| compound | symmetry | case | functional | result |
|---|---|---|---|---|
| Nb₃Fe₃Ni₃InGa₂ | Imm2 | - | r²SCAN | net moment 0.50 μB per atom |
| BaCd₂AuZn | I4mm | at the lattice parameters of BaMg₂AuZn | HSE | calculated band gap 0.00 eV |